First-principles data

K2S [Fm-3m]; DFT (PBEsol); lattice constant a 7.344 Å; density 1.849 g/cm³; mean distance to the nearest neighbour 3.180 Å; shortest distance from K to its first shell of neighbours 3.180 Å; longest distance from K to its first shell of neighbours 3.180 Å [experiment: a = 7.391 Å (antifluorite), density 1805 kg/m³, or 1.805 g/cm³ (287 K)]
tetragonal Li2CAs2 [No. 139]; DFT (PBEsol); energy of formation 0.26 eV per atom